First-principles data

With OFR2, we obtain for neutral He in an interstitial position in trigonal Y2HfP3 (space group P-3m1, no. 164) (24-site supercell) a density of states within about 0.4 eV of the Fermi level of 0.247 states/eV per atom.
With HSE06 hybrid DFT, we obtain for a neutral O vacancy defect (next to 2 Mn and 1 Pd) in monoclinic MnPdO4 (space group P21/c, no. 14) (36-site supercell) a theoretical widest gap near the Fermi level of 1.406 eV, a theoretical gap between filled and empty levels of 1.406 eV, a net spin moment of the cell of 0.000 μB and a largest spin moment on one atom of 3.553 μB.
Calculations on Zr3Pd2In (space group P4/mmm) with MACE-MPA-0 (machine-learned potential) yield a volume of 19.7 Å³ per atom.
Calculations on orthorhombic Co5NiB2 (space group Pmn21, no. 31) with r2SCAN meta-GGA yield a density of states within about 0.4 eV of the Fermi level of 0.782 states/eV per atom, a spin polarisation near the Fermi level of -61.57 % and a largest spin moment on one atom of 1.589 μB.
With MACE-MPA-0+D3(BJ) (machine-learned potential), we obtain for a 2D slab of monoclinic ordered InSe0.75S0.25 (space group Pm, no. 6) (1-layer-thick film) a cleavage energy of 0.29 J/m².
With HISS, we obtain for the (100) surface plane of tetragonal La2Rh2Pd (space group P4/mbm, no. 127) (7.4 Å slab) a density of states within about 0.2 eV of the Fermi level of 0.201 states/eV per atom.
Calculations on Li replacing Zn in hexagonal SrIrZn2 (space group P63/mmc, no. 194) (1 in every 16 substituted) with HSE06 hybrid DFT (remark: doubtful: this method may have relaxed the cell to another structure than the given one) yield a substitution energy of 0.41 eV.
Calculations on Pd replacing Ni (6-fold site) in trigonal LaNiIn (space group P31m, no. 157) (1 in every 9 substituted) with HISS yield a density of states within about 0.4 eV of the Fermi level of 0.540 states/eV per atom.
Calculations on a (100)-oriented slab of La2Rh2Bi (~8 Å thick, indexed on the ordered crystal's axes, outermost La replaced by Nd) with DFT (PBEsol) yield a net magnetic moment of 0.65 μB per atom.
With DD-PBE0, we obtain for Sc replacing Ba (20-fold site) in orthorhombic barium orthosilicate (space group Pnma, no. 62) (1 in every 8 substituted) a theoretical widest gap near the Fermi level of 3.670 eV, a theoretical gap between filled and empty levels of 2.897 eV, a net spin moment of the cell of 1 μB and a largest spin moment on one atom of 0.559 μB.
Calculations on the (100) surface plane of tetragonal BeAg2SnSe4 (space group I-4, no. 82) (5.9 Å slab) with HSE06 hybrid DFT yield a theoretical band gap of 0.38 eV.
Calculations on Ge substituting for Al in AgAlS2 (space group P3m1) (5.56% Ge) with DFT (PBEsol) yield a theoretical gap between filled and empty levels of 0.000 eV.